formula, space group, case, method, remark, cell volume per atom [A^3/atom]
tetragonal CuLi₂, "I4/mmm, #139", -, HSE06, -, 15.2
Nb2V3Fe, R-3m, -3% biaxial strain in the (0001) plane, SevenNet-l3i5 (machine-learned potential), -, 14.3
hexagonal GePt₃Ru₃Si₂, "P6̄2m, #189", -, PET-OMAD-S (machine-learned potential), -, 14.1
KNaLiAsS4, I-4, -, PBEsol, -, 23.4
Ga3Al2P3Sb2, Imm2, -2% biaxial strain in the (001) plane, r2SCAN, -, 23.0
NS2O, P-1, at 8 GPa, PET-OMAD-S+D3(BJ) (machine-learned potential), -, 13.0
rhombohedral ordered InSbS₁.₅Se₁.₅, "R3m, #160", -2% biaxial strain in the (0001) plane, HSE06+D3(BJ), -, 23.1
orthorhombic As₃In₄N, "Amm2, #38", -0.75% biaxial strain in the (001) plane, r2SCAN, -, 24.7
tetragonal CuMoZn, "P4mm, #99", -, r2SCAN+SOC, -, 13.6
monoclinic Cs₃LaS₆Sc₂, "Cm, #8", -, PBEsol, -, 27.1
trigonal Al₂MoTi₃, "P3̄m1, #164", -, r2SCAN, -, 15.9
rhombohedral CuMn₂Y, "R3m, #160", -, PBEsol, "doubtful: the run may have ended in a false, metastable or unconverged electronic or spin state", 16.0